formula  symmetry  case  method  remark  result
reactant complex of the gas-phase abstraction Rh(EtCp)(CO)2 + CH3 → Rh(cyclo[C(CH2CH2)CHCHCHCH])(CO)2 + CH4  -  doublet state  PBE0-D3(BJ)//ωB97X-D3(BJ)  not checked against measurements  enthalpy minus the summed enthalpies of the isolated reactants, all at 298 K -4.0 kJ/mol
diamond (C)  -  complex formed by substitutional tin and substitutional nitrogen, charge 0, Cs symmetry, atom: the defect's N, with 2 C and 1 Sn as neighbours  r²SCAN  -  Einstein wavenumber ν̃_E in the stiffest direction with the remaining atoms held fixed 1072 cm⁻¹; Einstein wavenumber along the intermediate principal axis (all other atoms fixed) 1036 cm⁻¹; lowest principal Einstein frequency of the atom with the rest of the lattice held fixed 677 cm⁻¹
MgAl2O4 spinel  Fd-3m  Bi on Al's site  r²SCAN  -  Bi–O nearest-neighbour bond length for charge +2 2.07 Å; Bi off-site displacement, q = +2 0.00 Å; Bi–O nearest-neighbour bond length for charge -2 2.31 Å; Bi off-site displacement, q = -2 0.01 Å; Bi–O nearest-neighbour bond length for charge -3 2.42 Å; Bi off-site displacement, q = -3 0.01 Å
GaN  -  complex formed by lithium replacing gallium and germanium replacing gallium, charge +1, spin 1, about C1 symmetry, nucleus: Ga with 4 N at 1.92 to 1.96 Å, 1.94 Å from the atom with the most spin  r2SCAN on HSE06 geometries  the isotropic part lacks core polarization; in a test radical the isotropic part was over 25% off the all-electron value  isotropic hyperfine parameter a(⁶⁹Ga) -51.0 MHz; b(⁶⁹Ga) (axial hf term, A∥ = a + 2b) 0.61 MHz
monoclinic O2Zr  -  complex formed by tantalum replacing zirconium and nitrogen replacing oxygen, charge -1, spin 1/2, on the O site with 4 Zr at a mean 2.21 Å, about C1 symmetry, nucleus: Zr with 6 O at 2.08 to 2.29 Å and 1 N at 2.12 Å, 3.93 Å from the atom with the most spin  DD-PBE0 on HSE06 geometries  -  site spin magnetisation (Voronoi-cell integration) 0.027 electrons
bare Ir(111)  -  band of the bend of IrH bonded to 9 Ir and Si (mixed with the Si-Cl stretch of Cl bonded to Ir and Si; the lower in wavenumber of 2 such; one mode per cell) at the reacting site before the step SiH2Cl* → SiH2* + Cl* (earlier: SiH2Cl2 dissociates at its bond to Cl), 1.0 nm² cell  r2SCAN+rVV10  not checked against measurements; one H had left the Si atom beforehand, which the equation doesn't show  infrared intensity I⊥ (per cell, field perpendicular to the surface plane) 0.1 km/mol
an adlayer of CH3O on Al-terminated D023-ZrAl3(110)  -  1.47 nm² cell  rev-vdW-DF2  -  eΦ at an adsorbate coverage of 0.7 per nm² 3.90 eV; average Bader charge per adsorbate at a coverage of 0.7 nm⁻² -0.96 e; eΦ at an adsorbate coverage of 2.7 per nm² 3.13 eV; average Bader charge per adsorbate at a coverage of 2.7 nm⁻² -0.97 e; eΦ at an adsorbate coverage of 4.1 per nm² 2.67 eV; average Bader charge per adsorbate at a coverage of 4.1 nm⁻² -0.98 e
amorphous Ga-Zn-O with Ga:Zn = 1:1  -  O atom (neighbours Ga at 1.77 Å (which has 4 O), Zn at 1.97 Å (3 O), Zn at 2.01 Å (5 O); 2.84 Å from the defect) at interstitial H (charge -1; as H on metal; nearest metals Zn at 1.7 Å, Zn at 1.7 Å, Zn at 3.2 Å, Ga at 3.3 Å and Ga at 3.3 Å)  LAK on r2SCAN geometries  such values missed their lab check; a learned potential made the glass; usually not the lowest form at this charge; the sign means little, as η is near 1  NQCC C_Q for ¹⁷O -3.11 MHz; EFG asymmetry parameter η 0.96